DFT results

formula & symmetry & case & theory & remark & result \\
\hline
Sc3Au2Cu (110) surface & #123 & thickness t = 11.7 Å & r²SCAN & - & work function 3.70 eV \\
Sr2NiO3Cl (100) surface & #129 & thickness t = 3.8 Å & r²SCAN & - & work function 5.31 eV \\
BaCaAs2 & P-6m2 & (11-20) surface, 14.2 Å film & HISS+SOC & - & electron affinity 2.62 eV \\
La2IrGe & - & (100)-oriented film, roughly 11 angstroms thick, using the ordered phase's crystallographic axes, outermost lanthanum atoms replaced by scandium & rVV10 & - & density of states within about 0.2 eV of the Fermi level 1.150 states/eV per atom \\
Cs2NbI6 & #225 & - & r²SCAN & - & lattice constant a 11.65 Å; density 4.699 g/cm³; mean distance to the nearest neighbour 3.101 Å; mean distance from Cs to its 12 nearest neighbours 4.122 Å \\
YbAl2Si2 (11-20) surface & #164 & thickness t = 12.4 Å & HSE & - & theoretical band gap 0.00 eV \\
Hf5NbN6 & R32 & V substituting for Hf (site 2 of 2), 1 in 20 & HSE & doubtful: it includes the strain energy of another functional's geometry & substitution energy 2.04 eV \\
HfVO4 & - & (001) film, about 10 Å thick ({110} on the underlying tetragonal axes) & HSE & - & ionization energy 8.97 eV \\
VNCl4 & P-1 & O substituting for N, 1 in 6 & HSE06+D3(BJ) & doubtful: differences from other cells or methods may come from unequal k-meshes, smearings or other settings & largest spin moment on one atom 0.854 μB \\
HfZr3Se8 & #166 & - & GLLB-SC & - & theoretical smallest direct gap 0.975 eV \\
LaNiCuSi2 (100) surface & #129 & thickness t = 4.1 Å & PBEsol+DMFT & - & largest lasting moment of a d shell in the paramagnet 0.029 μB; largest instantaneous moment of a d shell 1.005 μB; mass enhancement of the quasiparticles 1.045 \\
YbRu2Ge2 (100) surface & #139 & thickness t = 8.4 Å & r2SCAN+SOC & doubtful: the average over energy may be far from the value at the Fermi level itself, and can even change the other way & density of states within about 0.2 eV of the Fermi level 2.548 states/eV per atom \\
FePt3Ga (100) surface & #15 & thickness t = 8.7 Å & r²SCAN & - & surface energy 1.56 J/m2 \\
Ba4Mg5La (110) surface & #123 & thickness t = 11.8 Å & r²SCAN & - & theoretical band gap 0.00 eV \\
La2InGa & #123 & Sn-for-Ga substitution, site fraction 1/8 & MACE-MPA-0 (machine-learned potential) & - & substitution energy -0.19 eV \\
Ba2GaAsP & Pmmn & - & LDA & - & density of states within about 0.4 eV of the Fermi level 0.311 states/eV per atom \\
VPd2Au2 (110) surface & #139 & thickness t = 3.9 Å & MS-B86bl & - & density of states within about 0.2 eV of the Fermi level 0.872 states/eV per atom \\
PtCoNiCu3 & Cm & - & GGA-PBEsol & - & energy of formation 0.03 eV/atom \\
Ta2WCu (110) surface & #123 & thickness t = 6.9 Å & r²SCAN & - & mean distance to the nearest neighbour 2.688 Å; distance between the film's outermost nuclei 4.534 Å; shortest distance between two atoms 2.680 Å \\
HfTa7C8 & P2/m & neutral Hf-on-Ta antisite (site 2 of 5), 32-atom cell & GGA-PBEsol & - & density of states within about 0.4 eV of the Fermi level 0.293 states/eV per atom \\
Ca8Sb5P & #82 & neutral Ca vacancy (site 2 of 2), supercell size: 28 atoms & r²SCAN & - & density of states within about 0.4 eV of the Fermi level 0.341 states/eV per atom \\
Nb2TiMoC4 & #119 & Fe-for-Mo substitution, site fraction 1/4 & r²SCAN & - & density of states within about 0.4 eV of the Fermi level 0.381 states/eV per atom; spin polarisation near the Fermi level -4.25 %; net spin moment of the cell 4.538 μB; largest spin moment on one atom 3.420 μB \\
Sc3Ga3Al2N8 & #35 & Cd-for-Al substitution (site 2 of 2), site fraction 1/4 & r2SCAN+rVV10 & - & theoretical widest gap near the Fermi level 2.084 eV; theoretical gap between filled and empty levels 0.000 eV \\
Ca5S4Se & #12 & - & HSE & - & theoretical band gap 3.26 eV \\
CdHgSeTe & #156 & neutral Cd-on-Hg antisite (next to 4 Te), supercell size: 48 atoms & HSE & - & theoretical gap between filled and empty levels 0.046 eV \\
TaW2Mo3 & #123 & neutral W vacancy, supercell size: 24 atoms & rev-vdW-DF2 & - & density of states within about 0.4 eV of the Fermi level 0.689 states/eV per atom \\
Th2S2SeH2 & - & Bi-for-Se substitution in a sheet, site fraction 1/4 & rMS-RPBEl & - & work function 6.45 eV \\
beta-RbCrCl3 & C2/m & (100) surface, 6.0 Å film & SOGGA & not the ground state & electron affinity 3.02 eV \\
AgCrO3F & #12 & - & HSE06+D3 & - & theoretical smallest direct gap 3.253 eV \\
Pd2AuAgSn4 & #164 & - & GGA-PBEsol & - & lowest optical phonon at the zone centre (negative if imaginary) 51.97 cm⁻¹ \\
rock-salt AmP (110) surface & - & thickness t = 10.0 Å & HSE & - & density of states within about 0.2 eV of the Fermi level 0.261 states/eV per atom; spin polarisation near the Fermi level 91.88 %; largest spin moment on one atom 5.942 μB \\
SrCuO2 & #63 & Mn-for-Cu substitution, site fraction 1/8 & r2SCAN+rVV10 & doubtful: it includes the strain energy of another functional's geometry & substitution energy -2.51 eV \\